Calculated properties

monoclinic MgCd₂ZnO₄ [Pm] | PBEsol | shortest center-to-vertex distance in the O coordination polyhedron: 1.957 angstrom | maximum distance from O to its first-shell neighbors: 2.236 angstrom
orthorhombic Ta₃VO₁₀ [Amm2], [001]–[100] shear strain: +3% | PBEsol (remark: doubtful) | shortest center-to-vertex distance in the O coordination polyhedron: 1.679 angstrom
monoclinic CdSnO₃ (cadmium metastannate) [C2/m] | LDA | shortest center-to-vertex distance in the O coordination polyhedron: 1.959 angstrom | maximum distance from O to its first-shell neighbors: 2.199 angstrom
monoclinic TiIr₃O₈ [C2/m] | PBEsol | shortest center-to-vertex distance in the O coordination polyhedron: 1.955 angstrom | maximum distance from O to its first-shell neighbors: 2.016 angstrom
WTi3O8 [P2/m] | PBEsol | shortest center-to-vertex distance in the O coordination polyhedron: 1.908 angstrom | maximum distance from O to its first-shell neighbors: 2.020 angstrom
tetragonal HfWO₅ [I4mm] | r2SCAN (remark: doubtful) | shortest center-to-vertex distance in the O coordination polyhedron: 1.818 angstrom
monoclinic ZrTi₃O₈ [Cm] | PBEsol | shortest center-to-vertex distance in the O coordination polyhedron: 1.892 angstrom | maximum distance from O to its first-shell neighbors: 2.167 angstrom
monoclinic WTi₂VO₈ [C2/m] | PBE | shortest center-to-vertex distance in the O coordination polyhedron: 1.940 angstrom | maximum distance from O to its first-shell neighbors: 2.041 angstrom
monoclinic LuSc₅Ta₂O₁₄ [C2] | PBEsol | shortest center-to-vertex distance in the O coordination polyhedron: 1.896 angstrom | maximum distance from O to its first-shell neighbors: 2.307 angstrom
monoclinic GeSiN₂O [P2₁] | PBE | shortest center-to-vertex distance in the O coordination polyhedron: 1.641 angstrom
InNbO2Te2 [P21] | PBEsol | shortest center-to-vertex distance in the O coordination polyhedron: 1.826 angstrom | maximum distance from O to its first-shell neighbors: 1.969 angstrom
GaIn3O6 [Pm] | PBEsol | shortest center-to-vertex distance in the O coordination polyhedron: 1.852 angstrom | maximum distance from O to its first-shell neighbors: 2.287 angstrom
rhombohedral Mo₂As₂O [R3̄m], under uniaxial strain of +3% in the [0001] direction, other dimensions fixed | r2SCAN (remark: doubtful) | shortest center-to-vertex distance in the O coordination polyhedron: 1.892 angstrom | maximum distance from O to its first-shell neighbors: 1.892 angstrom
orthorhombic ZrOHCl [Pmm2], +1.6% (001) biaxial strain, out-of-plane dimension fixed | PBE (remark: doubtful) | shortest center-to-vertex distance in the O coordination polyhedron: 0.989 angstrom | maximum distance from O to its first-shell neighbors: 0.989 angstrom
Pb3ZrTi2O9 [Pm] | PBE | shortest center-to-vertex distance in the O coordination polyhedron: 1.743 angstrom | maximum distance from O to its first-shell neighbors: 2.125 angstrom
monoclinic NiSnNb₂O₈ [C2/m] | PBE | shortest center-to-vertex distance in the O coordination polyhedron: 1.777 angstrom | maximum distance from O to its first-shell neighbors: 2.149 angstrom
monoclinic TiRu₃O₈ [P2/m] | PBEsol | shortest center-to-vertex distance in the O coordination polyhedron: 1.916 angstrom | maximum distance from O to its first-shell neighbors: 1.982 angstrom
monoclinic SnSiO₄ [C2] | PBE | shortest center-to-vertex distance in the O coordination polyhedron: 1.626 angstrom | maximum distance from O to its first-shell neighbors: 1.979 angstrom
monoclinic CrPt₂CoO₄ [C2/m] | PBEsol | shortest center-to-vertex distance in the O coordination polyhedron: 1.907 angstrom | maximum distance from O to its first-shell neighbors: 1.998 angstrom
Rb2WO4 [C2/m] | PBEsol | shortest center-to-vertex distance in the O coordination polyhedron: 1.781 angstrom | maximum distance from O to its first-shell neighbors: 1.785 angstrom
wolframite nickel tungstate | r2SCAN | shortest center-to-vertex distance in the O coordination polyhedron: 1.812 angstrom | maximum distance from O to its first-shell neighbors: 2.117 angstrom
wolframite-type magnesium tungstate [P2/c] | r2SCAN | shortest center-to-vertex distance in the O coordination polyhedron: 1.801 angstrom | maximum distance from O to its first-shell neighbors: 2.134 angstrom
monoclinic ZnCdSn₄O₆ [Cm] | PBE | shortest center-to-vertex distance in the O coordination polyhedron: 2.101 angstrom | maximum distance from O to its first-shell neighbors: 2.337 angstrom
monoclinic BaSrHfZrO₆ [P2/m] | r2SCAN | shortest center-to-vertex distance in the O coordination polyhedron: 2.071 angstrom | maximum distance from O to its first-shell neighbors: 2.106 angstrom
monoclinic MgSn₃Zn₂O₆ [Pm] | PBE+D3(BJ) | shortest center-to-vertex distance in the O coordination polyhedron: 1.936 angstrom | maximum distance from O to its first-shell neighbors: 2.299 angstrom
monoclinic HfZrO₄ (HZO) [Pc] | r2SCAN | shortest center-to-vertex distance in the O coordination polyhedron: 2.030 angstrom | maximum distance from O to its first-shell neighbors: 2.259 angstrom
monoclinic NaLi₇O₄ [Cm] | PBEsol | shortest center-to-vertex distance in the O coordination polyhedron: 1.872 angstrom | maximum distance from O to its first-shell neighbors: 2.265 angstrom
GeHf3O8 [C2] | PBEsol | shortest center-to-vertex distance in the O coordination polyhedron: 1.745 angstrom | maximum distance from O to its first-shell neighbors: 1.938 angstrom